DFT results

Crystal & System & Theory & Remark & Result \\
\hline
AlN(10-10), with one F on each top Al and one H on each top N, after replacing 4.3 N per nm² by 3 F each & 0.93 nm² cell & r2SCAN+rVV10 & a rebuilt layer, which a real surface needn't reach & pre-modification mean Bader charge, lifted surface Al bonded to 3 added F 2.53 e; final mean Bader charge on lifted surface Al with 3 bonds to added F 2.64 e \\
initially bare Si(111), with adatoms and rest atoms (2×2), after adsorbing 19.5 F per nm² & 1.53 nm² cell & r2SCAN+rVV10 & a rebuilt layer, which a real surface needn't reach & q_Si from Bader analysis before modification, averaged over surface Si that will bond to 1 added F 0.05 e; mean Bader charge of surface Si bonded to 1 added F, after modification 0.74 e; pre-modification average Si–Si back-bond distance (bonds that remain unbroken) at surface Si sites that bind 1 added F 2.405 Å; average length of the unbroken Si–Si back bonds after surface modification, for surface Si atoms with 1 added F attached 2.373 Å \\